DFT results

| Formula | Case | Theory | Remark | Electron transfer to the electrode from the defect (QTAIM/Bader), number of electrons | Shortest distance across the vacancy, Hf-Hf [angstrom] |
|---|---|---|---|---|---|
| vacancy on an O site in a stack of m-HfO$_2$(010) with TiN(001) electrodes on both sides | 2.2 Å from the outermost atomic plane of the electrode at interface 2, coordinated by 4 Hf and 1 Ti, 9.4×10¹³ cm⁻² | r²SCAN | one site in one model | 0.18 | 3.14 |